We ran r2SCAN on substitutional molybdenum (Mo_C) in diamond (C) (charge +2, Mo relaxed off the site) and found that its distance from Mo to C (the 3 nearest C among the neighbors of Mo and of its starting site) is 1.81 Å, its stretching force constant between Mo and C (the 3 nearest C among the neighbors of Mo and of its starting site) is 34.9 eV/Å², its distance from Mo to C (the 4th nearest C among the neighbors of Mo and of its starting site) is 2.11 Å and its stretching force constant between Mo and C (the 4th nearest C among the neighbors of Mo and of its starting site) is 9.9 eV/Å².

We ran TASK on r2SCAN geometries on 4H-SiC:Te (P63mc, 0.781% of C sites, [Te] = 3.8×10²⁰ cm⁻³) (periodic array of neutral dopants, site beside 4 Si (hexagonal), at the undoped r2SCAN lattice, site symmetry m, no spin-orbit coupling) (remark: not checked against measurements; another form is close in energy, and other methods may prefer it; one dopant per cell can't show mixed charge states) and found that its number of free carriers per dopant in the host's bands is 0.00.

We ran DD-r2SCAN on a silicon vacancy neighboring vanadium on the silicon site in 4H-SiC (space group P6_3mc) (on the hexagonal site of Si and the quasi-cubic site of Si, net spin 1 μB at charge 0 and 2 μB at charge -1) (remark: the same atoms are lower as another defect; the spin is unsure; may be a broken-symmetry spin state; such barriers missed their lab check, and real ones can be far lower) and found that its Marcus capture barrier (electron capture at charge 0) is 2.00 eV, its classical capture barrier from the configuration-coordinate curves (hole capture at charge -1) is 2.24 eV and its Marcus capture barrier (hole capture at charge -1) is 2.14 eV.

We ran ωB97M-V/SMD//B3LYP-D4 on the first transition state for breaking the Si-N bond between Si(CH3)2(NH2) and NHSiH3 (SiCN cluster model) by HF2⁻ in the presence of NH4⁺ in water (3 further explicit waters, etchant at 1 mol/L, its parts already together, associative path; at this point: Si-F forms) and found that its Si-N Wiberg bond order (bond to the leaving group) is 0.84, its intrinsic atomic orbital charge on the central Si is 1.60 e, its intrinsic atomic orbital charge on the leaving N is -1.19 e and its Si-F Wiberg bond order (forming bond) is 0.10.

We ran harmonic transition-state theory on rev-vdW-DF2 on the conversion of adsorbed 1,5-cyclooctadiene into cyclo[CH2CH2CHCHCH2CHCHCH]* and H* on Pt(111) (cod: 1,5-cyclooctadiene) (remark: this method missed its lab check on barriers) and found that its log10 of the forward rate constant in s⁻¹ (200 °C) is 7.5, its log10 of the forward rate constant in s⁻¹ (300 °C) is 8.5, its log10 of the forward rate constant in s⁻¹ (400 °C) is 9.3, its log10 of the backward rate constant in s⁻¹ (300 °C, per site at unit coverages) is 4.4 and its log10 of the reaction probability per collision from the gas (300 °C) is 0.0.

We ran r2SCAN on H interstitial in amorphous Ga-Sn-O (Ga:Sn = 1:1) (charge -1, with H bonded to Ga at 1.52 Å, and 2.31 Å from the nearest O) (remark: a learned potential made the glass; this method's wavenumbers just missed their lab check) and found that its highest harmonic wavenumber of H is 2084 cm-1 and its Bader charge of H is -0.39 e.

When an O atom (bonded to 1 H at 0.97 Å and 2 Hf at 2.10 to 2.17 Å; bonded to the added H; 1.1 Å into the amorphous HfO2 from the interface) at Cl on S's site with added H (charge +1; spin moment 1 μB; 0.6 Å into the monolayer MoS2 from the interface) in a stack of single-layer MoS2 with an amorphous HfO2 overlayer is calculated with HSE06 on HSE06+D3(BJ) geometries (remark: one small model of the interface), the intrinsic-atomic-orbital (IAO) charge of O (ground state) is -0.76 e.

We ran r2SCAN on Ru substituting for Si at the (113) twin boundary in C54 TiSi2 (most stable site, one solute atom per 0.72 nm², with a the shortest axis and c the longest) and found that its shortest Ru-Si distance from the solute is 2.34 Å, its shortest Ru-Ti distance from the solute is 2.59 Å, its Bader charge of the Ru solute is -1.52 e and its Voronoi volume of the Ru solute is 12.6 Å³.

When S on O's site next to Ti on Hf's site in monoclinic HfO2 (space group P21/c) (charge +4, at a 3-fold site of O, C1 symmetry, local vibrational mode: the highest of 2, mainly a stretch of O-S) is calculated with HSE06 at r2SCAN's lattice (remark: its lab check passed, but had no case like this), the harmonic wavenumber is 966 cm-1.

When an O atom (bonded to 3 In and 1 Ga at 1.85 to 2.39 Å) in amorphous In-Ga oxide (In:Ga = 2:1) (defect-free, quenched sample 7) is calculated with r2SCAN (remark: such values missed their lab check; a learned potential made the glass), the quadrupole coupling C_Q of ¹⁷O is 2.38 MHz and the field-gradient asymmetry η is 0.52.

When erbium on the beryllium site (Er_Be) in wurtzite BeO (space group P6_3mc) is calculated with HSE06 (remark: the host's gap may be too narrow; this method missed its lab check; 4f levels left out), the transition level above valence band (0/-1) is 8.12 eV and the transition level below conduction band (0/-1) is 1.45 eV.

We ran r2SCAN ΔSCF on HSE06 geometries on an O atom (bonded to 1 C at 1.24 Å and 1 Zn at 1.97 Å with an angle of 144°; bonded to the added C; 4.6 Å into the amorphous InGaZnO4 from the interface) at C on O's site with added F (charge +5; 4.4 Å into the amorphous InGaZnO4 from the interface) in a stack of amorphous SiO2 on an amorphous InGaZnO4 substrate (structural model 2) (remark: atoms' shifts narrowly missed their lab check; one small model of the interface; includes a wider rearrangement of the stack; an unsure alignment; atoms move off their sites) and found that its core-level O 1s binding-energy shift (relative to the mean line inside the amorphous InGaZnO4 without the defect) is 2.54 eV.

When the reaction Zr* + THF(g) → Zr(THF)* at a top Zr atom (originally bonded to 6 F; already out on the surface, 6.4 Å from its lattice site) on fluorine-terminated m-ZrO2(-111) with a F surface density of 18.0 nm⁻² (in a rebuilt form of the surface, 1.33 nm² cell) is calculated with HSE06-D3(BJ)//r2SCAN+rVV10 (remark: not checked against measurements; includes a rearrangement of the surface; the surface has many rebuilt forms, and lower ones may exist; the surface is metastable, as it has a lower form), the reaction energy of the ligand's uptake is -1.58 eV.

We ran B3LYP-D4/C-PCM with no outer waters on aqueous-phase [Zn(CH2N5)2(OH)(H2O)]− (distorted tetrahedral, singlet, ligand bound by 2 ring N; ligand, in any protonation state: 5-aminotetrazolate) and found that its highest harmonic wavenumber is 3821 cm-1.

When the etch step (*O)3Si(OH) + H2O(g) + H2O(g) → (*O)2Si(OH)2 + *OH + H2O(g) (H2O breaking the Si-O back bond, with a second H2O as the proton's relay) on α-cristobalite SiO2(101) with 4.9 NH2 per 100 Å² (1.63 nm² cell) is calculated with HSE06-D3(BJ)//r2SCAN+rVV10 (remark: the surface is metastable, as it has a lower form), the lowest unoccupied level of the slab (after the step, with any gaseous product gone, relative to vacuum) is -0.67 eV.

When S on N's site next to a vacancy of Ga in wurtzite GaN (space group P63mc) (charge -1, spin 1/2, about C1 symmetry, nucleus: Ga with 3 N at 1.92 to 1.94 Å and 1 S at 2.27 Å, 5.27 Å from the atom with the most spin) is calculated with HSE06 (remark: the isotropic part lacks core polarization), the isotropic ⁶⁹Ga hyperfine coupling a is 11.6 MHz and the axial ⁶⁹Ga hyperfine coupling b (A∥ = a + 2b) is 2.67 MHz.

We ran harmonic transition-state theory on optB88-vdW//rev-vdW-DF2 on the reaction W(CH3)6* → W(CH2)(CH3)5* + H* on W(110) (remark: the same calculation in rev-vdW-DF2 missed its lab check on barriers) and found that its log10 of the backward rate constant in s⁻¹ (300 °C, per site at unit coverages) is -13.3.

We ran r2SCAN on interstitial Al in zinc-blende ZnS (space group F-43m) (remark: the guest may have taken a host atom's site; this charge state isn't settled) and found that its distance from the Al atom to its nearest neighbour, S (charge +3) is 2.23 Å and its distance from the Al atom to its nearest neighbour, S (charge +1) is 2.36 Å.

When a Hf atom (bonded to 4 Cl, and to As of the surface) of intact adsorbed HfCl4 on clean In0.5Ga0.5As(110) slab (coverage 0.69 per nm²) is calculated with r2SCAN on r2SCAN+rVV10 geometries (remark: the alloy is an ordered stand-in; less sure, as electrons probably drifted into a level that the hole pulls down), the Bader charge of Hf (with the core hole, counting its charge) is 2.09 e and the adsorbate's gain of Bader electrons with the core hole (which overstates the charge transfer) is 0.63.

We ran r2SCAN on O interstitial near the amorphous HfO2/amorphous In2O3 interface (1.0 Å into the amorphous In2O3 from interface 1, bonded to 1 Hf + 2 In at charge +2, bonded to 2 Hf + 2 In at charge -2, Fermi level at the VBM of amorphous In2O3, against O2 molecules) (remark: one site in one model; the defect moves or rebonds away from this site; not checked against measurements) and found that its formation energy (charge +2) is -0.08 eV.

We ran rev-vdW-DF2 with HSE06 band edges on the argon interstitial (Ar_i) in tetragonal perovskite BaTiO3 (with the pure elements as reservoirs) (remark: the perfect host is probably unstable at 0 K; a lower state may be missing; the guest may have taken a host atom's site; not checked against measurements) and found that its formation energy with Fermi level in mid gap is 6.38 eV and its most stable charge with Fermi level in mid gap is 2 e.

We ran PBEsol ΔSCF on r2SCAN+rVV10 geometries on a Cl atom (bonded to 2 Zn of the surface) of reacted SiCl4 (split into Cl3Si (on O) and Cl (on Zn)) on fluorinated wurtzite-phase ZnO(10-10) carrying 11.9 F/nm² (coverage 0.75 per nm²) (remark: its lab check passed, but had no case like this; the surface is metastable, as it has a lower form; other products may be lower) and found that its core-level Cl 2p3/2 binding energy (from the vacuum level of the adsorbate-free surface, calibrated to one measured line) is 205.50 eV.

When SiH4(ads) → SiH3(ads) + H(ads) on Me-amd-precovered (2.5 nm⁻²) Rh(111) (1.57 nm² cell, Me-amd: N,N'-dimethylacetamidinate) is calculated with harmonic transition-state theory on RPBE//rev-vdW-DF2 (remark: the path may rise further; only an estimate, as no saddle converged), the log10 of the reaction probability per collision from the gas (300 °C, if the layer doesn't block it) is -7.9.

We ran r2SCAN on an N vacancy near the heterointerface of Al0.25Ga0.75N grown pseudomorphically on GaN(0001) (1.0 Å into the Al0.25Ga0.75N from interface 1, the Ga face, (0001), of GaN against Al0.25Ga0.75N, total charge +1, reaction: the N vacancy + H2 → 2 H on its cations) (remark: one path at one site in one model; only H's modes are counted; not checked against measurements) and found that its zero-point correction to the forward barrier (with hydrogen) is -0.098 eV, its zero-point correction to the forward barrier (with deuterium) is -0.069 eV, its zero-point correction to the reverse barrier (with hydrogen) is -0.033 eV, its zero-point correction to the reverse barrier (with deuterium) is -0.023 eV, its zero-point correction to the reaction energy (with hydrogen) is -0.065 eV and its zero-point correction to the reaction energy (with deuterium) is -0.046 eV.

We ran PBEsol on Zr diffusion along the Σ5 (210)[001] symmetric tilt grain boundary in fcc Cu (remark: the same calculation in r2SCAN missed its lab check) and found that its migration barrier of the pair of substitutional Zr and a vacancy on Cu sites (along [001]) is 1.77 eV and its migration barrier of the Zr interstitial or interstitialcy (along [1-20]) is 1.53 eV.

When the surface reaction CH3CH(CH2)NCHCH_ads → CH3CH(CH)NCHCH_ads + H_ads on NiSi(010) terminated by both Ni and Si atoms (axis convention b < a < c) is calculated with r2SCAN+rVV10//rev-vdW-DF2 (remark: the same calculation in rev-vdW-DF2 missed its lab check), the activation barrier from the adsorbed reactant is 1.37 eV.

When a regular Hf-O bond near the interface of orthorhombic HfO2(100) on amorphous SiO2 (0.6 Å into the orthorhombic HfO2 from interface 1, total charge 0, reaction: Hf-O + H2O → Hf-OH + H-O) is calculated with r2SCAN+rVV10 (remark: one path at one site in one model; not checked against measurements), the energy of the initial state relative to the neutral site alone and H2O in the gas is -1.03 eV and the energy of the final state relative to the neutral site alone and H2O in the gas is -0.72 eV.

We ran r2SCAN on (100) cleavage through a layer of substitutional Ni on Ti sites in cubic TiN (space group Fm-3m) (2.79 Ni per nm² or 1 per 4 primitive cells of the plane, neutral cell, cut between atomic planes 2.12 Å apart, with Ti and N outermost on both sides, with Ni on the relaxed surface after cleaving) and found that its Bader charge of Ni is 0.59 e, its shortest Ni-N distance is 1.899 Å and its height of Ni above the outermost host atom is -0.21 Å.

When iron on the magnesium site (Fe_Mg) in rock-salt MgO (charge +2, spin 2, about D4h symmetry, nucleus: O with 1 Fe at 2.09 Å and 5 Mg at 2.11 to 2.16 Å, 2.09 Å from the atom with the most spin, mean of 2 alike) is calculated with DD-PBE0 on HSE06 geometries, the isotropic ¹⁷O hyperfine coupling a is -14.5 MHz, the axial ¹⁷O hyperfine coupling b (A∥ = a + 2b) is -4.57 MHz, the quadrupole coupling eQVzz/h of ¹⁷O is -2.03 MHz and the net spin on the atom (in its Voronoi cell) is 0.129 electrons.

When the protonolysis reaction Ga(CH3)3 + (CH3)3CNH2 → Ga((CH3)3CNH)(CH3)2 + CH4 in the gas phase is calculated with ωB97M-V//ωB97X-D3(BJ), the reaction enthalpy at 298 K is -64.6 kJ/mol, the Gibbs energy of reaction at 100 °C and 1 bar is -49.8 kJ/mol, the Gibbs energy of reaction at 200 °C and 1 bar is -45.8 kJ/mol, the Gibbs energy of reaction at 300 °C and 1 bar is -41.7 kJ/mol and the Gibbs energy of reaction at 400 °C and 1 bar is -37.5 kJ/mol.

We ran r2SCAN on a Zn atom (bonded to 4 O; 2.86 Å from the defect) at an O vacancy holding one H (charge +1; as H on metal; the missing O was bonded to 2 In and 2 Zn; nearest metals In at 1.8 Å, In at 2.1 Å, Zn at 2.4 Å, Zn at 2.7 Å and Zn at 2.9 Å) in amorphous In-Ga-Zn-O (In:Ga:Zn = 5:1:6) (remark: such values missed their lab check; a learned potential made the glass; includes a lasting rearrangement of the glass; the sign means little, as η is near 1) and found that its quadrupole coupling C_Q of ⁶⁷Zn is -19.5 MHz and its field-gradient asymmetry η is 0.94.

When the reaction Si2H6* → SiH3SiH2* + H* on Si-terminated PtSi(011) (axes b < a < c) precovered with 3.8 CH2CHCH2 per nm² (1.58 nm² cell) is calculated with optB88-vdW//rev-vdW-DF2 (remark: the same calculation in rev-vdW-DF2 missed its lab check on clean surfaces' barriers; the saddle has no imaginary mode on a rigid slab; the barrier may be too low, as DFT didn't follow the whole path), the activation barrier from the adsorbed reactant is 0.70 eV, the reverse activation barrier from the separately adsorbed products is 1.49 eV and the energy of the transition state relative to the gas-phase reactant is 0.18 eV.